Computed values

* cubic LaRu (Pm-3m): HSE06 heat of formation -0.13 eV per atom
* tetragonal AsGeOs2Y (I4mm): LDA (remark: doubtful: it includes the strain energy of another functional's geometry) heat of formation -0.42 eV per atom
* orthorhombic C2Si2TaTi3 (Pmm2): SevenNet-l3i5 (machine-learned potential) heat of formation -0.38 eV per atom
* In2Ga2S3Se (R3m): optB88-vdW (remark: doubtful: it includes the strain energy of another functional's geometry) heat of formation -0.65 eV per atom